Computed values

## galena (PbS) (Fm-3m, cubic), N_{S} center, under the most favourable growth conditions for the dopant, Δμ_N = -1.03 eV and Δμ_S = -1.34 eV relative to the elemental phases
r²SCAN+rVV10 with HSE06 band edges + a hydrogenic model with r²SCAN's band mass results
remark: not checked against measurements
defect formation energy of the 0 charge state for EF at the valence band edge: 3.31 eV

## amorphous In-Ga-Zn oxide (In:Ga:Zn = 3:2:1), O atom (of a hydroxyl; neighbours Ga at 1.90 Å (which has 5 O), Zn at 1.95 Å (4 O), In at 2.65 Å (6 O); H at 1.002 Å; 1.0 Å from the defect) at interstitial H (charge -1; as a hydroxyl; nearest metals Ga at 2.4 Å, Ga at 2.5 Å, Zn at 2.5 Å, In at 2.7 Å and In at 2.7 Å)
HSE06 ΔSCF on r²SCAN geometries results
remark: a learned potential made the glass; it may ionize in a larger cell; metals trap two of the electrons, and in HSE06 such forms are almost never as stable as charge +1; without the cell's charged background, about 0.2 eV higher per unit of positive charge
O 1s core-level binding energy shift relative to the O average in the defect-free film: 0.37 eV

## interstitial Nb in amorphous Ni50Ta50, relaxed from the largest voids, site-averaged
RPBE on r²SCAN geometries results
remark: not checked against measurements; a learned potential made the glass; other atoms move most in some hops
dissolution energy at the saddle point of the lowest-barrier hop, relative to bulk Nb: 2.21 eV

## F on O's site in amorphous In-Ga-Zn oxide (In:Ga:Zn = 1:2:1), at an O site originally bonded to Zn at 1.87 Å, Zn at 1.91 Å, In at 1.99 Å
HISS results
remark: a learned potential made the glass; not checked against measurements; one site in one model
Fermi level, counted upwards from the conduction band minimum, at which the ion takes two electrons and parts into a neutral O vacancy and a distant ion (charge +1): -0.25 eV

## single H substituting for one O in amorphous In–Sb oxide of composition In:Sb = 5:1, avg. over sites
r2SCAN results
remark: a learned potential made the glass; not checked against measurements
reaction energy (eV/H) for vacancy filling from gaseous H2, empty q = 0, filled q = +1, Fermi level pinned at the CBM, negative = favorable: -0.48 eV
reaction energy (eV/H) for vacancy filling from gaseous H2, empty q = +2, filled q = +1, Fermi level pinned at the CBM, negative = favorable: 0.51 eV

## cubic BAs, K_{B} center
r²SCAN with HSE06 band edges results
remark: not converged with the cell's size
ε(0/-1) − Ev: 0.97 eV
Ec − ε(0/-1): 0.85 eV
ε(-1/-2) − Ev: 1.51 eV
Ec − ε(-1/-2): 0.32 eV

## aqueous [Pt(C10H12N2O8)]²⁻, square planar, singlet, ligand bound by 2 amine N and 2 carboxyl O; ligand, in any protonation state: ethylenediaminetetraacetate
B3LYP-D4/C-PCM with no outer waters results
maximum harmonic frequency ω_max: 3176 1/cm

## 3C-SiC (F-43m), B on C's site next to P on Si's site, 3C polytype, charge +1, spin 1/2, about Cs symmetry, nucleus: P with 3 C at 1.83 Å and 1 B at 1.86 Å, part of the defect, 1.86 Å from the atom with the most spin
PBEsol on HSE06 geometries results
remark: probably depends on the cell's size; the isotropic part lacks core polarization; in a test radical the isotropic part was over 25% off the all-electron value
isotropic hfcc a(³¹P): -27.6 MHz
anisotropic part of the ³¹P hyperfine tensor, (A∥ − a_iso)/2: -1.01 MHz